First-principles data

## NbRu5PtAl5 (space group I-4m2)
PBEsol+DMFT results
largest lasting moment of a d shell in the paramagnet: 0.075 μB
largest instantaneous moment of a d shell: 1.652 μB
mass enhancement of the quasiparticles: 1.109

## tetragonal Au5Ni2 (space group I4/mmm, No. 139), at 2 gigapascals
PBEsol+DMFT results
largest lasting moment of a d shell in the paramagnet: 0.359 μB
largest instantaneous moment of a d shell: 1.025 μB
mass enhancement of the quasiparticles: 2.101

## orthorhombic Ti2NbCo3 (space group Amm2, No. 38)
PBEsol+DMFT results
largest lasting moment of a d shell in the paramagnet: 0.463 μB
largest instantaneous moment of a d shell: 1.756 μB
mass enhancement of the quasiparticles: 1.606

## tetragonal Sc4IrCo (space group P4/mmm, No. 123)
PBEsol+DMFT results
largest lasting moment of a d shell in the paramagnet: 0.401 μB
largest instantaneous moment of a d shell: 1.455 μB
mass enhancement of the quasiparticles: 1.214

## monoclinic CuSiS2Se (space group C2/m, No. 12), +3.6% equibiaxial strain in (001)
PBEsol+DMFT results
largest lasting moment of a d shell in the paramagnet: 0.077 μB
largest instantaneous moment of a d shell: 0.457 μB
mass enhancement of the quasiparticles: 1.043

## tetragonal SrMnAs (space group P4/nmm, No. 129), at 4.5 gigapascals
PBEsol+DMFT results
largest lasting moment of a d shell in the paramagnet: 2.328 μB
largest instantaneous moment of a d shell: 2.832 μB

## tetragonal Hf2Ir2Co2InPb (space group P-4m2, No. 115), keeping the Hf2Ir2Co2InGa lattice
PBEsol+DMFT results
largest lasting moment of a d shell in the paramagnet: 0.520 μB
largest instantaneous moment of a d shell: 1.449 μB
mass enhancement of the quasiparticles: 1.577

## PtRhCo8 (space group P4/m), +3% biaxial strain in the (001) plane, other dimensions held
PBEsol+DMFT results
largest lasting moment of a d shell in the paramagnet: 1.251 μB
largest instantaneous moment of a d shell: 1.786 μB
mass enhancement of the quasiparticles: 3.433

## alpha-NiMoO4, +2.4% (100) biaxial strain, out-of-plane dimension fixed
PBEsol+DMFT results
largest lasting moment of a d shell in the paramagnet: 1.866 μB
largest instantaneous moment of a d shell: 1.909 μB

## orthorhombic ordered V2NbMo0.5W0.5S8 (space group Amm2, No. 38)
PBEsol+DMFT results
largest lasting moment of a d shell in the paramagnet: 0.579 μB
largest instantaneous moment of a d shell: 1.835 μB
mass enhancement of the quasiparticles: 1.437

## hexagonal PdTe, +2.25% [1-100]/[0001] shear strain
PBEsol+DMFT results
largest lasting moment of a d shell in the paramagnet: 0.030 μB
largest instantaneous moment of a d shell: 0.746 μB
mass enhancement of the quasiparticles: 1.031

## Ba2NiF6 (space group P-3m1)
PBEsol+DMFT results
largest lasting moment of a d shell in the paramagnet: 1.929 μB
largest instantaneous moment of a d shell: 1.947 μB

## orthorhombic Hf3PdO (space group Cmcm, No. 63)
PBEsol+DMFT results
largest lasting moment of a d shell in the paramagnet: 0.024 μB
largest instantaneous moment of a d shell: 0.858 μB
mass enhancement of the quasiparticles: 1.004

## rhombohedral GaCoF6 (space group R-3, No. 148), at 2.5 gigapascals
PBEsol+DMFT results
largest lasting moment of a d shell in the paramagnet: 3.816 μB
largest instantaneous moment of a d shell: 3.837 μB

## tetragonal Hf2CrAg (space group P4/mmm, No. 123)
PBEsol+DMFT results
largest lasting moment of a d shell in the paramagnet: 0.446 μB
largest instantaneous moment of a d shell: 1.919 μB
mass enhancement of the quasiparticles: 1.225

## hexagonal WV2S4Se2 (space group P-6m2, No. 187)
PBEsol+DMFT results
largest lasting moment of a d shell in the paramagnet: 0.509 μB
largest instantaneous moment of a d shell: 1.817 μB
mass enhancement of the quasiparticles: 1.478

## trigonal Al2Co7Ni (space group P3m1, No. 156), at 20 gigapascals
PBEsol+DMFT results
largest lasting moment of a d shell in the paramagnet: 0.684 μB
largest instantaneous moment of a d shell: 1.576 μB
mass enhancement of the quasiparticles: 1.799

## MnNi7 (space group Im-3m)
PBEsol+DMFT results
largest lasting moment of a d shell in the paramagnet: 3.556 μB
largest instantaneous moment of a d shell: 3.704 μB

## rhombohedral PdZnO2 (space group R-3m, No. 166), +1.8% [1-100]/[0001] shear strain
PBEsol+DMFT results
largest lasting moment of a d shell in the paramagnet: 0.070 μB
largest instantaneous moment of a d shell: 0.945 μB
mass enhancement of the quasiparticles: 1.074

## tetragonal Mn5Fe2Co3 (space group P4/mmm, No. 123)
PBEsol+DMFT results
largest lasting moment of a d shell in the paramagnet: 3.071 μB
largest instantaneous moment of a d shell: 3.347 μB

## tetragonal CrMoN2 (space group P4/mmm, No. 123), at 9 gigapascals
PBEsol+DMFT results
largest lasting moment of a d shell in the paramagnet: 2.067 μB
largest instantaneous moment of a d shell: 2.623 μB

## rhombohedral PbRhF6 (space group R-3m, No. 166)
PBEsol+DMFT results
largest lasting moment of a d shell in the paramagnet: 0.924 μB
largest instantaneous moment of a d shell: 1.355 μB

## MnFe4Pt3Pd4 (space group Pmmm)
PBEsol+DMFT results
remark: not the ground state
largest lasting moment of a d shell in the paramagnet: 3.874 μB
largest instantaneous moment of a d shell: 3.985 μB

## monoclinic Rb4CuAu3O8 (space group Cm, No. 8), at 2 gigapascals
PBEsol+DMFT results
largest lasting moment of a d shell in the paramagnet: 0.039 μB
largest instantaneous moment of a d shell: 0.827 μB

## hexagonal NbB2 (space group P63/mmc, No. 194)
PBEsol+DMFT results
largest lasting moment of a d shell in the paramagnet: 0.000 μB
largest instantaneous moment of a d shell: 1.679 μB
mass enhancement of the quasiparticles: 1.062

## cubic Cs2NaRhF6 (space group Fm-3m, No. 225)
PBEsol+DMFT results
largest lasting moment of a d shell in the paramagnet: 0.023 μB
largest instantaneous moment of a d shell: 0.789 μB

## FeIn2 (space group Fddd), on the lattice of OsIn2
PBEsol+DMFT results
largest lasting moment of a d shell in the paramagnet: 1.300 μB
largest instantaneous moment of a d shell: 2.146 μB

## L12 FePt3 (space group Pm-3m)
PBEsol+DMFT results
remark: not the ground state
largest lasting moment of a d shell in the paramagnet: 2.923 μB
largest instantaneous moment of a d shell: 3.060 μB

## orthorhombic MnFe5PtNi (space group Amm2, No. 38)
PBEsol+DMFT results
largest lasting moment of a d shell in the paramagnet: 3.313 μB
largest instantaneous moment of a d shell: 3.528 μB

## CaMnPH (space group P63mc)
PBEsol+DMFT results
remark: not the ground state
largest lasting moment of a d shell in the paramagnet: 3.401 μB
largest instantaneous moment of a d shell: 3.575 μB

## tetragonal Tl2VCl5Br (space group I4mm, No. 107)
PBEsol+DMFT results
largest lasting moment of a d shell in the paramagnet: 1.079 μB
largest instantaneous moment of a d shell: 1.694 μB

## orthorhombic ordered Mn2FeIn0.5Ga0.5 (space group Pmmm, No. 47)
PBEsol+DMFT results
largest lasting moment of a d shell in the paramagnet: 2.782 μB
largest instantaneous moment of a d shell: 3.143 μB